| Compound | Symmetry | experimental value | Theory | Formation energy [eV/atom] |
|---|---|---|---|---|
| tetragonal CrNi₂ | I4/mmm, No. 139 | - | MACE-MPA-0 (machine-learned potential) | 0.0 |
| corundum-type Ti2O3 | R-3c | formation enthalpy -1520.9 kJ/mol, or -3.1526 eV/atom (β, 298 K) | PBEsol | -3.0 |